First-principles data

When the Si(Hf)–Va(O) center in monoclinic HfO₂ (on the O site with 3 Hf neighbours at a mean 2.08 Å, net spin 0 μB at charge 0 and 1 μB at charge -1) is calculated with HISS (remark: such values missed their lab check), the vertical photoionization energy (electron release from charge -1) is 2.66 eV.
When Sn on Zr's site in monoclinic ZrO2 (P21/c) (net spin 1 μB at charge -1 and 0 μB at charge -2) is calculated with DFT-r2SCAN (remark: one charge is never the lowest (negative U); such energies were too low in their lab check), the vertical photoionization energy (electron release from charge -2) is 1.71 eV.
When Rh(Hf) in ordered Hf₀.₅Zr₀.₅O₂ (Pc, #7) (net spin 1 μB at charge -4 and 0 μB at charge -5, in a metastable form at charge -4) is calculated with DFT-HSE06 (remark: it has rearranged away from the named sites; one charge is never the lowest (negative U); such energies were too low in their lab check), the vertical photoionization energy (electron release from charge -5) is 2.16 eV.
We ran DFT-r2SCAN on the C(O)–Va(O) center in β-Ga₂O₃ (on the O site with 3 Ga neighbours at a mean 1.91 Å and the O site with 4 Ga neighbours at a mean 2.01 Å, net spin 0 μB at charge 0 and 1 μB at charge -1) (remark: one charge is never the lowest (negative U); such energies were too low in their lab check) and found that its vertical photoionization energy (electron release from charge -1) is 1.67 eV.